## calcium lead tin telluride CaPb₂SnTe₄ [No. 10], Sn_Te⁰ (next to 1 Ca, 3 Pb and 2 Sn), 32-atom simulation cell, with respect to the elemental phases
hybrid DFT (HSE06) results
remark: doubtful: it includes the strain energy of another functional's geometry
energy of formation: 2.63 eV

## gold silver indium antimonide Au₅Ag₂In₆Sb₂ [No. 1], V_Au⁰ (site 4 of 5), 30-atom simulation cell, with respect to the elemental phases
DFT (PBEsol) results
energy of formation: 0.81 eV